At the SevenNet-l3i5 (machine-learned potential) level, a neutral nickel vacancy defect in Co3Ni3Cu (space group P63/m) (28-atom supercell, referenced to the pure elements) shows a defect formation energy of 1.54 eV. At the DFT (r2SCAN) level, AgBi3Te4 (space group I4/mmm) shows a formation enthalpy of -0.09 eV atom⁻¹. According to optB88-vdW, a neutral Co vacancy (site 2 of 2) in IrCo6Ni (space group P-6m2) (24-atom cell, from the pure elements) (remark: doubtful: it includes the strain energy of another functional's geometry) has a defect formation energy of 1.75 eV. According to DFT-PBEsol, the (110) surface of chalcopyrite AgInSe2 (space group I-42d) (8.6 Å film) has a surface energy of 0.33 J/m2. At the DFT (r2SCAN) level, the Zr2Sn (100) surface (space group I4/mmm) (9.3 Å thick) shows a ⟨dNN⟩ of 3.065 Å, a film thickness measured between the outermost atomic centers of 7.766 Å and a closest atom–atom distance of 3.030 Å. At the DFT (r2SCAN) level, V2Ti2O7 (space group P-1) (remark: doubtful) shows an electron effective mass m* of 2.69 m0. According to r2SCAN+SOC, Ti3TaRu2 (space group P4/mmm) has a volume of 15.4 Å^3/atom. At the SevenNet-0 (machine-learned potential) level, the TiIrCoSi (110) surface (space group F-43m) (8.3 Å thick) (remark: not the ground state) shows a surface energy of 1.12 J/m2. At the r2SCAN+SOC level, Sc2SbSe (space group Pnma) shows an average DOS within approximately ±0.4 eV of the Fermi level of 0.491 states/eV per atom. According to DFT (r2SCAN), a zirconium substitutional on palladium in orthorhombic PdSe2 (1 in every 8 substituted) (remark: doubtful) has a substitution energy of -1.83 eV. According to DFT-PBEsol, the ScSbTe (100) surface (space group I4/mmm) (10.3 Å thick) has a WF of 4.52 eV. According to DFT-PBEsol, a cadmium substitutional on silver (5-fold site) in Ag2HPO4 (space group P3112) (1 in every 6 substituted) has a substitution energy of -0.82 eV. According to hybrid DFT (HSE06), NiGaO3 (space group R-3) (remark: doubtful: the run may have ended in a false, metastable or unconverged electronic or spin state) has a calculated VBM–CBM gap of 0.00 eV. According to MACE-MPA-0 (machine-learned potential), V5Mo4 (space group I4/mmm) has a volume of 14.5 Å^3/atom. At the GAM level, the RuRh2Co2Al5 (010) surface (space group Cm) (4.1 Å thick) shows a magnetic moment of 0.27 μ_B/atom. At the DFT (r2SCAN) level, the (110) surface of L10 FeNi (space group P4/mmm) (10.5 Å film) shows an average DOS within approximately ±0.2 eV of the Fermi level of 0.767 states/eV per atom and a maximum local spin moment of 3.162 Bohr magnetons. At the DFT-PBEsol level, the (110) surface of YZrZn2 (space group P4/mmm) (4.8 Å film) shows a surface energy of 1.51 J/m2. At the r2SCAN+rVV10 level, V substituting for Fe in LiLa2FeO6 (space group R-3) (1 in 4) (remark: not the ground state) shows a net spin magnetic moment per cell of 9 Bohr magnetons and a maximum local spin moment of 2.451 Bohr magnetons. According to DFT-PBEsol, Y3Pt2Si3 (space group Cmcm) has a formation enthalpy of -1.17 eV atom⁻¹. According to MS-PBEl, the RuCo2Ni3Al6 (100) surface (space group P2/m) (18.1 Å thick) (remark: doubtful: it includes the strain energy of another functional's geometry) has a surface energy of 2.18 J/m2. At the hybrid DFT (HSE06) level, the BaMnIrAs2 (100) surface (space group I-4m2) (3.9 Å thick) (remark: not the ground state) shows a magnetic moment of 0.93 μ_B/atom. At the DFT (LDA) level, the Ta4CoSi (100) surface (space group I422) (12.2 Å thick) shows a WF of 3.91 eV. According to DFT-PBEsol, Pt8Ni (space group I4/mmm) has a lowest optical-branch frequency at the BZ center (negative for an imaginary mode) of 96.26 cm⁻¹. At the SevenNet-l3i5 (machine-learned potential) level, the (311) surface of PaO2 (space group Fm-3m) (8.1 Å film) shows a surface energy of 1.47 J/m2.